PBEsol run on SnGe3O8 (Cmmm) finished: average electron effective mass = 0.20 m_0
PBEsol run on ordered W₀.₅Mo₀.₅N (Pmm2), +2% uniaxial deformation along [100] (remark: doubtful: the average over energy may be far from the value at the Fermi level itself, and can even change the other way) finished: density of states N(E) averaged over approximately E_F ± 0.2 eV = 0.519 states/eV per atom